Computed values

r2SCAN shifted to the HSE06 gap run on bismuth oxyselenide [I4/mmm, tetragonal] finished: real part of the refractive index at 589 nm with the electric field perpendicular to c = 4.07, refractive index n_c at 589 nm = 3.30
r2SCAN+rVV10 shifted to the HSE06 gap run on La2SeS2 [P-3m1, trigonal] finished: real part of the refractive index at 589 nm with the electric field perpendicular to c = 2.71, refractive index n_c at 589 nm = 2.66